Zr5AgSn3 (#193), point defect Al_{Ag}, 1 out of 4 / DFT-HSE06 / density of states within about 0.4 eV of the Fermi level 0.545 states/eV per atom
Mg6InAl (P4/mmm), Sn substituting for Mg (next to 4 In and 8 Mg), 1 in 24 / sX-LDA / density of states within about 0.4 eV of the Fermi level 0.387 states/eV per atom